Calculated properties

ZnO, (Li_Zn + Na_Zn) complex, charge -1, spin 1/2, about C1 symmetry, nucleus: Zn with 4 O at 1.95 to 1.99 Å, 1.99 Å from the atom with the most spin by HSE06 (remark: the isotropic part lacks core polarization) -> ⁶⁷Zn isotropic hyperfine interaction A_iso -18.9 MHz, axial hyperfine parameter b(⁶⁷Zn) (where A∥ = a + 2b) -1.81 MHz
AlN, (Ca_Al + Zn_Al) complex, charge -1, spin 1/2, about Cs symmetry, nucleus: Zn with 4 N at 1.99 to 2.03 Å, part of the defect, 2.03 Å from the atom with the most spin by DD-PBE0 on HSE06 geometries (remark: the isotropic part lacks core polarization) -> ⁶⁷Zn isotropic hyperfine interaction A_iso -20.6 MHz, axial hyperfine parameter b(⁶⁷Zn) (where A∥ = a + 2b) 2.83 MHz
beta-Ga2O3, (Zn_Ga + Zr_Ga) complex, charge +1, spin 1/2, on the Ga site with 4 O at a mean 1.84 Å and the Ga site with 6 O at a mean 2.00 Å, about C1 symmetry, nucleus: Zn with 4 O at 1.90 to 1.98 Å, part of the defect, 1.98 Å from the atom with the most spin by DD-PBE0 on HSE06 geometries (remark: the isotropic part lacks core polarization) -> ⁶⁷Zn isotropic hyperfine interaction A_iso -10.9 MHz, axial hyperfine parameter b(⁶⁷Zn) (where A∥ = a + 2b) -1.13 MHz
bixbyite In2O3, (Ti_In + Zn_In) complex, charge +1, spin 1/2, on the In site with 6 O at a mean 2.19 Å and the In site with 6 O at a mean 2.19 Å, about C1 symmetry, nucleus: Zn with 4 O at 1.98 to 2.13 Å, part of the defect, 2.68 Å from the atom with the most spin by PBEsol on HSE06 geometries (remark: a lower, rearranged state exists; the isotropic part lacks core polarization) -> ⁶⁷Zn isotropic hyperfine interaction A_iso -12.4 MHz, axial hyperfine parameter b(⁶⁷Zn) (where A∥ = a + 2b) 2.83 MHz
diamond cubic Si [Fd-3m], Zn on Si's site next to interstitial Ni, charge -1, spin 1/2, about Cs symmetry, nucleus: Zn with 4 Si at 2.31 to 2.52 Å and 1 Ni at 2.38 Å, part of the defect, 2.38 Å from the atom with the most spin by HSE06 (remark: the isotropic part lacks core polarization) -> ⁶⁷Zn isotropic hyperfine interaction A_iso -3.48 MHz, axial hyperfine parameter b(⁶⁷Zn) (where A∥ = a + 2b) 6.35 MHz
monoclinic InGaZnO4 [P2/m], (Va_O + Va_O) complex, Ga and Zn ordered in rows, charge +1, spin 1/2, on the O site with 3 In and 1 Zn at a mean 2.12 Å and the O site with 3 In and 1 Zn at a mean 2.12 Å, about C2h symmetry, nucleus: Zn with 4 O at 1.93 to 2.17 Å, 3.75 Å from the atom with the most spin, mean of 2 alike by DD-PBE0 on HSE06 geometries (remark: this charge is never the stable one; the isotropic part lacks core polarization) -> ⁶⁷Zn isotropic hyperfine interaction A_iso 16.9 MHz, axial hyperfine parameter b(⁶⁷Zn) (where A∥ = a + 2b) 2.10 MHz
rutile SnO2 [P42/mnm], Zn on Sn's site next to interstitial H, charge 0, spin 1/2, about C1 symmetry, nucleus: Zn with 4 O at 1.95 to 2.18 Å, part of the defect, 2.35 Å from the atom with the most spin by DD-PBE0 on HSE06 geometries (remark: the isotropic part lacks core polarization) -> ⁶⁷Zn isotropic hyperfine interaction A_iso -3.44 MHz, axial hyperfine parameter b(⁶⁷Zn) (where A∥ = a + 2b) 0.18 MHz
α-Al2O3 [R-3c], (Zn_Al + Zr_Al) complex, charge -1, spin 1/2, about C1 symmetry, nucleus: Zn with 6 O at 1.91 to 2.24 Å, part of the defect, 2.82 Å from the atom with the most spin by r²SCAN on HSE06 geometries (remark: the isotropic part lacks core polarization) -> ⁶⁷Zn isotropic hyperfine interaction A_iso 0.91 MHz, axial hyperfine parameter b(⁶⁷Zn) (where A∥ = a + 2b) 0.39 MHz